DFT results

[rev-vdW-DF2] gaseous Cr(C5H4Me)2, from the crystal with space group P21/c, 4 formula units per primitive cell: lowest harmonic wavenumber = 34 cm-1